DFT results

Compound, Space group, Method, Result, lab value
NbV2Al, "Fm-3m, No. 225", DFT (r2SCAN), density 5.94 g/cm³; cohesion energy 5.18 eV atom⁻¹, -
Ca2BeCrN4, I-4, r2SCAN+rVV10, density 3.47 g/cm³; decomposition energy ΔEd (compound minus competing phases) 161 meV/atom; cohesion energy 4.92 eV atom⁻¹, -
Cs3Na2Cl5, "P4/mmm, No. 123", r2SCAN+rVV10, density 2.99 g/cm³; decomposition energy ΔEd (compound minus competing phases) 121 meV/atom; cohesion energy 3.26 eV atom⁻¹, -
SrPt5Si3, Cmcm, DFT (r2SCAN), density 12.15 g/cm³; decomposition energy ΔEd (compound minus competing phases) -8 meV/atom; cohesion energy 5.80 eV atom⁻¹; density of states at the Fermi level 0.33 per eV per atom, -
KTlF4, "P2/c, No. 13", DFT (r2SCAN), density 5.74 g/cm³; decomposition energy ΔEd (compound minus competing phases) 37 meV/atom; cohesion energy 3.45 eV atom⁻¹, KTlF4 (P31): density 5.65 g/cm³ (measured density)
chalcopyrite CuInS2, I-42d, r2SCAN+rVV10, density 4.81 g/cm³; decomposition energy ΔEd (compound minus competing phases) -33 meV/atom; cohesion energy 3.87 eV atom⁻¹, density 4.75 g/cm³ (chalcopyrite)
Lu7Pd2Te2, "Imm2, No. 44", DFT (PBE), density 9.89 g/cm³; decomposition energy ΔEd (compound minus competing phases) -15 meV/atom; cohesion energy 4.57 eV atom⁻¹; density of states at the Fermi level 0.83 per eV per atom, -
A15 Nb3Pt, -, DFT (r2SCAN), density 11.38 g/cm³; cohesion energy 6.70 eV atom⁻¹; density of states at the Fermi level 1.36 per eV per atom, density 11.5 g/cm³
SrZr(BO3)2, "R-3, No. 148", DFT (PBE), density 3.92 g/cm³; decomposition energy ΔEd (compound minus competing phases) -8 meV/atom; cohesion energy 6.84 eV atom⁻¹, -
Ca2CrSbO6, "P-31c, No. 163", r2SCAN+U, density 4.54 g/cm³; decomposition energy ΔEd (compound minus competing phases) 73 meV/atom, -
Rb4Ra2SnAs4, Cc, r2SCAN+rVV10, density 4.83 g/cm³; decomposition energy ΔEd (compound minus competing phases) -30 meV/atom; cohesion energy 2.83 eV atom⁻¹, -
Cs2ZnSn4, "Pmmn, No. 59", DFT (PBE), density 4.76 g/cm³; decomposition energy ΔEd (compound minus competing phases) 9 meV/atom; cohesion energy 2.39 eV atom⁻¹, -
ZrTiNi4Si4, "P4/mmm, No. 123", DFT (r2SCAN), density 6.12 g/cm³; decomposition energy ΔEd (compound minus competing phases) 41 meV/atom; cohesion energy 5.50 eV atom⁻¹; density of states at the Fermi level 0.61 per eV per atom, -
Pa2VS5, "C2/c, No. 15", DFT (r2SCAN), density 6.74 g/cm³; cohesion energy 5.81 eV atom⁻¹, -
edgarbaileyite (Hg6Si2O7), -, DFT (PBE), density 8.31 g/cm³; decomposition energy ΔEd (compound minus competing phases) -19 meV/atom; cohesion energy 3.39 eV atom⁻¹, "density 9.13 g/cm³ (edgarbaileyite, X-ray density)"
12R-Cs2NaFeF6, "R-3m, No. 166", DFT (PBE), density 4.17 g/cm³; decomposition energy ΔEd (compound minus competing phases) -20 meV/atom; cohesion energy 4.05 eV atom⁻¹, -
HfWOs, "Cmcm, No. 63", DFT (r2SCAN), density 17.61 g/cm³; decomposition energy ΔEd (compound minus competing phases) 159 meV/atom; cohesion energy 7.84 eV atom⁻¹; density of states at the Fermi level 0.64 per eV per atom, -
Li(NH3)Cl, "Cmc21, No. 36", r2SCAN+rVV10, density 1.41 g/cm³; decomposition energy ΔEd (compound minus competing phases) -20 meV/atom; cohesion energy 3.43 eV atom⁻¹, -
Na3NCl6, P-1, DFT (r2SCAN), density 2.05 g/cm³; decomposition energy ΔEd (compound minus competing phases) 36 meV/atom; cohesion energy 2.84 eV atom⁻¹, -
Nd3FeO6, Cmc21, r2SCAN+U, density 6.46 g/cm³; decomposition energy ΔEd (compound minus competing phases) 8 meV/atom, -
Li2CoMnO4, "P2/m, No. 10", r2SCAN+U, density 4.54 g/cm³; decomposition energy ΔEd (compound minus competing phases) 37 meV/atom, -
YScFe4, "F-43m, No. 216", DFT (r2SCAN), density 6.33 g/cm³; decomposition energy ΔEd (compound minus competing phases) 44 meV/atom; cohesion energy 4.51 eV atom⁻¹; density of states at the Fermi level 1.04 per eV per atom, -
U4C2N, "R-3m, No. 166", DFT (r2SCAN), density 14.68 g/cm³; cohesion energy 6.47 eV atom⁻¹; density of states at the Fermi level 1.607 per eV per atom, -
TmMg5In3, "Amm2, No. 38", DFT (r2SCAN), density 5.02 g/cm³; decomposition energy ΔEd (compound minus competing phases) 38 meV/atom; density of states at the Fermi level 0.36 per eV per atom, -
NaAlS2, P-3m1, r2SCAN+rVV10, density 2.68 g/cm³; cohesion energy 4.15 eV atom⁻¹, -
RbInSiSe4, I-4, DFT (r2SCAN), density 4.09 g/cm³; decomposition energy ΔEd (compound minus competing phases) 24 meV/atom; cohesion energy 3.42 eV atom⁻¹, -
Zr3O4S2, I4/mmm, DFT (r2SCAN), density 5.77 g/cm³; decomposition energy ΔEd (compound minus competing phases) 38 meV/atom; cohesion energy 6.89 eV atom⁻¹, -
O3-LiCoO2, -, DFT (PBE), density 4.95 g/cm³; decomposition energy ΔEd (compound minus competing phases) -29 meV/atom; cohesion energy 4.70 eV atom⁻¹, density 5.05 g/cm³ (layered rhombohedral)
NiMn2F6, "R3, No. 146", r2SCAN+U, density 3.93 g/cm³, -
HfNBr, Pmmn, DFT (r2SCAN), density 6.86 g/cm³; decomposition energy ΔEd (compound minus competing phases) -151 meV/atom; cohesion energy 6.07 eV atom⁻¹, -
Cs2Co2O5, "I213, No. 199", r2SCAN+U, density 4.27 g/cm³; decomposition energy ΔEd (compound minus competing phases) 106 meV/atom, -
MnTiI2Cl2, "C2/c, No. 15", r2SCAN+U+rVV10, density 4.05 g/cm³; decomposition energy ΔEd (compound minus competing phases) 31 meV/atom, -